crystal & case & functional & remark & result \\
\hline
2×1-reconstructed Si(100) slab with both atoms of every dimer singly H-terminated & I atom (in HfI3; bonded to Hf; one of 3 alike) of the adsorbed product of the step Si-H* + HfI4 → Si-HfI3* + HI, adsorbed at a surface density of 0.85 × 10¹⁴ per cm² & PBEsol ΔSCF on r²SCAN+rVV10 geometries & not checked against measurements; the product may have lower forms & core-level I 3d5/2 binding-energy shift (relative to I bonded to Hf in gaseous HfI4) -1.33 eV \\
α-cristobalite SiO2(101) with 4.9 single silanols per nm² & I atom (bonded to Hf; one of 4 alike) of intact adsorbed HfI4, coverage 0.61 per nm² & HSE06 ΔSCF on r²SCAN+rVV10 geometries & not checked against measurements & core-level I 3d5/2 binding-energy shift (relative to I bonded to Hf in gaseous HfI4) -1.08 eV \\
clean (110)-oriented RuAl surface & I atom (bonded to Si, and to 2 Ru and Al of the surface; one of 2 alike) of intact adsorbed SiI4, adsorbed at a surface density of 1.00 × 10¹⁴ per cm² & RPBE ΔSCF on r²SCAN+rVV10 geometries & not checked against measurements; at best metastable, as a reacted form is lower & core-level I 3d5/2 binding-energy shift (relative to I bonded to Si in gaseous SiI4, after adding the adsorbate-free surface's work function) -1.94 eV \\
bare, unpassivated (0001) surface of the α polymorph of Al$_2$O$_3$ & I atom (bonded to Al of the surface) of reacted HfI4 (split into HfI3 (on Al and O) and I (on Al)), adsorbed at a surface density of 0.73 × 10¹⁴ per cm² & HSE06 ΔSCF on r²SCAN+rVV10 geometries & not checked against measurements; other products may be lower & core-level I 3d5/2 binding-energy shift (relative to I bonded to Hf in gaseous HfI4) -2.71 eV \\
clean (001) face of TiSi$_2$ in the C54 structure & I atom (bonded to Hf, and to Ti of the surface; one of 4 alike) of intact adsorbed HfI4, adsorbed at a surface density of 0.64 × 10¹⁴ per cm² & RPBE ΔSCF on r²SCAN+rVV10 geometries & not checked against measurements; the thin slab distorts; the surface is metastable, as it has a lower form & core-level I 3d5/2 binding-energy shift (relative to I bonded to Hf in gaseous HfI4, after adding the adsorbate-free surface's work function) -2.79 eV \\
clean (100)-oriented TiN surface & I atom (bonded to Hf, and to Ti of the surface; one of 4 alike) of intact adsorbed HfI4, adsorbed at a surface density of 0.86 × 10¹⁴ per cm² & PBEsol ΔSCF on r²SCAN+rVV10 geometries & not checked against measurements & core-level I 3d5/2 binding-energy shift (relative to I bonded to Hf in gaseous HfI4, after adding the adsorbate-free surface's work function) -3.22 eV \\
Mo(110) with half a monolayer of O adsorbed at three-fold hollows in a (2×1) pattern & I atom (bonded to Si, and to Mo of the surface) of intact adsorbed SiH2I2, adsorbed at a surface density of 0.89 × 10¹⁴ per cm² & RPBE ΔSCF on r²SCAN+rVV10 geometries & not checked against measurements; at best metastable, as a reacted form is lower & core-level I 3d5/2 binding-energy shift (relative to I bonded to Si in gaseous SiH2I2, after adding the adsorbate-free surface's work function) -1.15 eV \\
Ir(111) slab with a p(2×2) array of O adatoms in threefold fcc positions (¼ monolayer) & I atom (bonded to 3 Ir of the surface) of reacted SiH2I2 (split into HISi (on Ir and O), OH (with O from the slab, with no bond to the surface) and I (on Ir)), adsorbed at a surface density of 0.98 × 10¹⁴ per cm² & r²SCAN ΔSCF on r²SCAN+rVV10 geometries & not checked against measurements; other products may be lower & core-level I 3d5/2 binding-energy shift (relative to I bonded to Si in gaseous SiH2I2, after adding the adsorbate-free surface's work function) -1.57 eV; initial-state part of the I 3d5/2 shift (relative to I bonded to Si in gaseous SiH2I2, after adding the adsorbate-free surface's work function) 1.75 eV; final-state (screening) part of the I 3d5/2 shift (relative to I bonded to Si in gaseous SiH2I2, after adding the adsorbate-free surface's work function) -3.32 eV \\
bare NiAl(110) & I atom (bonded to Si, and to Ni of the surface) of intact adsorbed SiI4, coverage 1.08 per nm² & r²SCAN ΔSCF on r²SCAN+rVV10 geometries & not checked against measurements; at best metastable, as a reacted form is lower & core-level I 3d5/2 binding-energy shift (relative to I bonded to Si in gaseous SiI4, after adding the adsorbate-free surface's work function) -1.49 eV; initial-state part of the I 3d5/2 shift (relative to I bonded to Si in gaseous SiI4, after adding the adsorbate-free surface's work function) 1.15 eV; final-state (screening) part of the I 3d5/2 shift (relative to I bonded to Si in gaseous SiI4, after adding the adsorbate-free surface's work function) -2.64 eV \\
β-Si3N4(0001) with 6.0 NH2 and 6.0 NH per nm² & I atom (in HfI3; bonded to Hf; accepting an H bond from N; one of 3 alike) of the adsorbed product of the step N-H* + HfI4 → N-HfI3* + HI, coverage 0.67 per nm² & HSE06 ΔSCF on r²SCAN+rVV10 geometries & not checked against measurements; the product may have lower forms & core-level I 3d5/2 binding-energy shift (relative to I bonded to Hf in gaseous HfI4) -3.93 eV \\
pristine NiSi(010) in the Pnma setting with b as the smallest lattice parameter & I atom (bonded to 2 Ni of the surface) of reacted SiH2I2 (split into SiH2 (on Ni and Si), I (on Ni) and I (on Si)), adsorbed at a surface density of 0.89 × 10¹⁴ per cm² & PBEsol ΔSCF on r²SCAN+rVV10 geometries & not checked against measurements; the thin slab distorts; the surface is metastable, as it has a lower form; other products may be lower & core-level I 3d5/2 binding-energy shift (relative to I bonded to Si in gaseous SiH2I2, after adding the adsorbate-free surface's work function) -2.57 eV \\